First-principles data

Crystal; Symmetry; Case; Method; Result
PbMnAs2; R3m, rhombohedral; P = 4 GPa; DFT (PBEsol); atomic volume 24.2 Å^3/atom
LaNdCuO4; I4mm, tetragonal; ε_[110] = -0.8%, uniaxial; DFT (PBE); net spin moment 0.40 Bohr magnetons per atom
Cd3MgCu2O6; P31m; -; PET-OMat-S (machine-learned potential); compression modulus 97 GPa
Hg2PF; R3m, rhombohedral; P = 6 GPa; DFT (PBEsol); calculated band gap Eg 0.00 eV
ordered Sn0.375Si0.625; P3m1, trigonal; lattice fixed to that of Ge3Si5; DFT (PBEsol); "average nearest-neighbor distance 2.319 angstrom; avg. NN distance at the Sn site (4 neighbors) 2.463 angstrom"
PbZn4Te5; R3m, rhombohedral; -; DFT (PBEsol); harmonic average of the effective mass of holes over crystal directions 0.327 mₑ
Co2RhNiP2; P-62m; -; r2SCAN meta-GGA; net spin moment 0.26 Bohr magnetons per atom
ordered HgS0.5Te0.5; R3m, rhombohedral; -; DFT-LDA; atomic volume 28.8 Å^3/atom